Calculated properties

Formula & Symmetry & System & Functional & Remark & Result \\
\hline
TaSe2 & P-6m2 & Sr substituting for Ta (site 3 of 3), 1 in 16 & rev-vdW-DF2 & doubtful: it includes the strain energy of another functional's geometry & substitution energy 1.86 eV \\
Sc3Pt2 & - & (10-10)-cut slab, about 12 Å thick, with Pd for the outermost Pt & LDA & - & density of electronic states g(E) within roughly 0.2 eV on either side of the Fermi level 0.891 states/eV per atom \\
Y6Rh5Ga & Immm & (001) face, 14.5 Å film & HISS & - & electron work function 3.39 eV \\
InTe & I4/mcm & (101) face, 8.1 Å film & PBEsol & - & valence band maximum below the vacuum level 4.28 eV \\
ScHfN & P3m1 & (11-20) face, 6.4 Å film & rMS-RPBEl & - & electron work function 3.03 eV \\
In2AlSb3 & Pmmn & (100) face, 5.0 Å film & r²SCAN & doubtful & electron work function 4.48 eV \\
InMnF3 & C2/m & - & r2SCAN+rVV10 & not the ground state & calculated energy band gap 2.04 eV \\
TiPdGe & P-6m2 & (11-20) face, 10.6 Å film & r2SCAN+rVV10 & doubtful: it includes the strain energy of another functional's geometry & surface energy γ 2.01 J m-2 \\
Zr2CoGa3 & - & (10-10) film, about 9 Å thick (on the ordered crystal's own axes), with Sn for the outermost Ga & r²SCAN & - & electron work function 3.76 eV \\
BaRh2Zn2 & I4/mmm & Rh_i^0, 25-atom cell, from the pure elements & PET-MAD-S 1.6 (machine-learned potential) & - & defect formation energy 0.85 eV \\
Hf3Si2 & P4/mbm & Ga substituting for Hf (4-fold site), 1 in 18 & HSE06 & - & density of electronic states g(E) within roughly 0.4 eV on either side of the Fermi level 0.413 states/eV per atom \\
Tl2CrFeF6 & I4/mmm & Li_i^0, 30-atom cell & PBEsol+U & doubtful: the moment doesn't fit the electron count, so bands are partly filled on this k-mesh & total spin magnetic moment of the cell 24.09 Bohr magnetons; maximum local spin moment 3.800 Bohr magnetons \\
Sr2Ir3PtGa4 & P-4m2 & neutral Pt-on-Ga antisite (site 1 of 3), 30-atom cell & r²SCAN & - & average nearest-neighbor outward relaxation at the defect site 0.088 angstrom; largest atomic shift in the host crystal 0.089 angstrom \\
TiSn2Pt2Se10 & P3m1 & Sb_Pt (site 1 of 2), 1 in 6 & r²SCAN & doubtful: it includes the strain energy of another functional's geometry & substitution energy 0.92 eV \\
In5Ga3Se4S4 & P1 & I_Se (site 2 of 4), 1 in 8 & SevenNet-0 (machine-learned potential) & doubtful: it includes the strain energy of another functional's geometry & substitution energy 0.35 eV \\
YSc3Al2N6 & C2/m & V_N^0 (next to 3 Al, 2 Sc and 1 Y), 36-atom cell, from the pure elements & r²SCAN & - & defect formation energy 3.76 eV \\
Ca4BiTe2I & I4/mmm & Si substituting for Bi, 1 in 4 & PBEsol & doubtful & substitution energy 2.02 eV \\
Ta2VO6 & P42/mnm & - & r²SCAN & not the ground state & maximum local spin moment 2.215 Bohr magnetons \\
MoIr3 & P63/mmc & (10-10) face, 9.5 Å film & PBEsol & - & electron work function 5.01 eV \\
SrMgGa & Pnma & - & HSE06 & - & density of electronic states g(E) within roughly 0.4 eV on either side of the Fermi level 0.527 states/eV per atom \\
Zr4SnSe10 & C2/m & - & MACE-MPA-0 (machine-learned potential) & doubtful: it includes the strain energy of another functional's geometry & heat of formation -1.12 eV/atom \\
CdZnS2 & Pmn21 & - & HSE06 & - & calculated energy band gap 2.56 eV \\
TaRu5Si4 & P4/mmm & (110) face, 8.2 Å film & r²SCAN & - & density of electronic states g(E) within roughly 0.2 eV on either side of the Fermi level 0.396 states/eV per atom \\
Ta2W3TiC6 & P4mm & N_C (next to 4 Ta and 2 W), 1 in 24 & PBEsol & - & density of electronic states g(E) within roughly 0.4 eV on either side of the Fermi level 0.394 states/eV per atom \\
Zr4NbZn3 & P4/mmm & - & r²SCAN & - & single-crystal elastic constant C33 135.7 GPa; single-crystal elastic constant C44 63.75 GPa; Hill-averaged Poisson ratio 0.348 \\
Mg6MnGa2 & P-62m & (10-10) face, 20.8 Å film & LDA & not the ground state & density of electronic states g(E) within roughly 0.2 eV on either side of the Fermi level 0.679 states/eV per atom; spin polarization near the Fermi level -44.76 %; maximum local spin moment 3.408 Bohr magnetons \\
wolframite-type ScNbO4 & - & K_Sc, 1 in 8 & r²SCAN & - & total spin magnetic moment of the cell 2 Bohr magnetons; maximum local spin moment 0.491 Bohr magnetons \\
ScAgSnS3 & Cmcm & - & PBEsol & - & transverse sound velocity v_t of the polycrystalline aggregate 2.190 km/s; Debye characteristic temperature from elastic data 261.5 K \\
CoAgCu4 & P4mm & (110) surface, 5.5 Å film & r²SCAN & - & surface energy γ 1.51 J m-2 \\
Sr6ZnIn & C2/m & neutral Sr vacancy (12-fold site), 32-atom cell, from the pure elements & r²SCAN & - & defect formation energy 1.03 eV \\
filled beta-Mn-type Mo3Pt2N & - & (001) face, 8.5 Å film & r²SCAN & - & electron work function 4.61 eV \\
Ga2Al2NP3 & Pm & - & r²SCAN & - & lattice parameter a 7.440 angstrom; cell parameter along the b axis 3.689 angstrom; unit cell dimension c 10.32 angstrom \\